With rev-vdW-DF2, we obtain for GaIn₃Sb₄ (Amm2, orthorhombic) a theoretical band gap of 0.0 eV. With PBE0@PBE, we obtain for WMo₃S₆Se₂ (Cm, monoclinic) (at 2 GPa) a theoretical band gap of 1.8 eV. Calculations on Mo₆O (P-31m, trigonal) (on the lattice of Ti6O) with DFT (PBEsol) yield a theoretical band gap of 0.0 eV. Calculations on Ta₄Nb₂N₃ (Cm, monoclinic) with r2SCAN meta-GGA yield a theoretical band gap of 0.0 eV. With DFT (PBEsol), we obtain for a two-dimensional (2D) nanosheet of NbMo₂ReS₈ (+1% biaxial strain in its plane) a theoretical band gap of 1.0 eV. With PBE0@PBE, we obtain for GaAlAs2 (P3m1) a theoretical band gap of 2.1 eV. Calculations on MgSn₃Cd₂O₆ (P4mm, tetragonal) (at 3 GPa) with r2SCAN meta-GGA yield a theoretical band gap of 0.3 eV. Calculations on PdNi₃Si₄ (Pm, monoclinic) (+3% biaxial strain in the (001) plane) with DFT (PBE) yield a theoretical band gap of 0.0 eV.